- rhombohedral Sc₈P₃OS₄ (R-3m): r2SCAN meta-GGA reflection dip wavelength λ_dip 610 nm, dip reflectivity R_dip 17 %
- monoclinic K₂NaPaTe₄ (P2/m): r2SCAN+rVV10 shifted to the HSE06 gap refractive index extrapolated to infinite wavelength 2.48, high-frequency dielectric constant 6.17, n at 589 nm 2.96, zero-frequency electronic birefringence Δn(0) 0.296, birefringence value (Δn) at λ = 589 nm 0.732, photon energy at which the direct absorption coefficient reaches 1 μm⁻¹ 1.89 eV
- cubic Y₄AlBi (F-43m): r2SCAN meta-GGA magnitude of the Bi quadrupole coupling constant 280 MHz, highest zero-field quadrupole resonance frequency of the Bi nuclei 46.6 MHz
- monoclinic RbTl₃U₂Se₆ (C2/m): r2SCAN+rVV10 largest spin magnetic moment in an atom-centered sphere 1.97 Bohr magnetons
- orthorhombic Y₄AsP₂ (Cmcm): r2SCAN meta-GGA mean energy of the filled phosphorus 3p states measured from the Fermi level -3.24 eV
- monoclinic Rb₂Ag₂NpSe₄ (C2/m): HSE06 hybrid DFT theoretical band-gap energy 1.40 eV
- monoclinic Cs₂CdV₂O₆Cl₂ (Cm): r2SCAN with spin–orbit coupling valence-band spin splitting 0.00 meV, CB spin splitting 2 meV
- orthorhombic Ga₁₀Si₂O₁₉ (Cmc2₁): r2SCAN meta-GGA electron effective mass along the a axis 0.34 m_e, electron effective mass along [001] 0.35 m_e, m_e* along b 0.35 m_e
- Cs3KTe2 (P-4m2): r2SCAN+rVV10 shifted to the HSE06 gap refractive index extrapolated to infinite wavelength 1.90, high-frequency dielectric constant 3.62, n at 589 nm 2.02, zero-frequency electronic birefringence Δn(0) 0.001, birefringence value (Δn) at λ = 589 nm 0.002, photon energy at which the direct absorption coefficient reaches 1 μm⁻¹ 3.05 eV
- monoclinic AgW₆Te₆ (C2/m): r2SCAN+rVV10 V/N 25.4 A^3/atom
- Ba2PtAg3In4 (P-4m2): r2SCAN meta-GGA formation energy from the elements -0.45 eV/atom
- rhombohedral Na₃MnIn₃S₈ (R-3m): r2SCAN shifted to the HSE06 gap refractive index extrapolated to infinite wavelength 2.56, high-frequency dielectric constant 6.55, n at 589 nm 3.04, zero-frequency electronic birefringence Δn(0) 0.248, birefringence value (Δn) at λ = 589 nm 0.852, photon energy at which the direct absorption coefficient reaches 1 μm⁻¹ 1.69 eV
- Ca3Ag3Al8 (Immm): r2SCAN meta-GGA B_0 68 GPa
- Cu3Au3Zn (P63/m): r2SCAN meta-GGA ħω_p (intraband, unscreened) 7.20 eV, lowest principal unscreened plasma frequency 6.65 eV, −Re(ε)/Im(ε) at a wavelength of 633 nm 1.6, solar absorptance α_s (opaque) 21 %, fraction of daylight transmitted by a 10-nm-thick film 35 %, width of the hyperbolic region 0.00 eV
- orthorhombic ytterbium oxyhydroxide (Pnma): HSE06 hybrid DFT theoretical smallest direct gap 5.20 eV
- triclinic C₁₂H₈Cl₂O₉Pb₂S₂ (P-1): r2SCAN+rVV10 electron occupation of the 2p subshell per carbon atom 2.7, occupied C 2p band centre relative to the VBM -5.12 eV, electron occupation of the 2p subshell per oxygen atom 4.8, occupied O 2p band centre relative to the VBM -4.27 eV, electron occupation of the 3p subshell per sulfur atom 1.4, occupied S 3p band centre relative to the VBM -7.55 eV
- orthorhombic barium uranate (Pbcm): r2SCAN meta-GGA zz component of the Ba electric-field-gradient tensor in its principal axis system 4.51 ×10²¹ V/m², EFG asymmetry parameter η at the Ba site 0.64, magnitude of the Ba quadrupole coupling constant 25.8 MHz, highest zero-field quadrupole resonance frequency of the Ba nuclei 13.7 MHz, zz component of the U electric-field-gradient tensor in its principal axis system 48.2 ×10²¹ V/m², EFG asymmetry parameter η at the U site 0.41
- cubic Zn₃MnSe₄ (P-43m): r2SCAN meta-GGA B/G 2.47, longitudinal sound velocity 4.34 km/s, S-wave velocity V_S 2.22 km/s, Debye-averaged speed of sound 2.49 km/s, Debye temperature θ_D 259 K, minimum phonon thermal conductivity 0.60 W/(m K)
- rhombohedral Sc₂FeRu₃ (R-3m): r2SCAN meta-GGA ħω_p (intraband, unscreened) 3.88 eV, lowest principal unscreened plasma frequency 3.46 eV, first (lowest) plasmon energy 9.79 eV, −Re(ε)/Im(ε) at a wavelength of 633 nm 0.34, solar absorptance α_s (opaque) 33 %, fraction of daylight transmitted by a 10-nm-thick film 13 %
- monoclinic Zr₈Co₂Pd (C2/m): r2SCAN meta-GGA total magnetic moment per atom 0.00 μB/atom
- rhombohedral RbCeTe₂ (R-3m): r2SCAN+rVV10 shifted to the HSE06 gap theoretical E_onset − E_g 0.91 eV, photon energy at which the direct absorption coefficient reaches 10 μm⁻¹ 3.65 eV, direct absorption coefficient at 589 nm 0.00 per μm, ideal solar cell efficiency for a 0.5 μm thick absorber with direct absorption only 5.8 %
- orthorhombic gadolinium molybdate: r2SCAN meta-GGA electron DOS mass m_de 2.8 m_e, 300 K effective density of conduction-band states N_C 1.2e+20 cm⁻³, CB1–CB2 separation within the CBM spin channel 0.00 eV, valence-band density-of-states effective mass 24 m_e, effective density of states at the valence band edge at 300 K 2.9e+21 cm⁻³, valence-band separation E_v1 − E_v2 within the VBM spin channel 0.00 eV
- tetragonal MgVPd₂ (P4/mmm): r2SCAN meta-GGA V/N 15.2 A^3/atom
- PrNb3O9 (P21/c): r2SCAN meta-GGA VB1–VB2 splitting 0.00 eV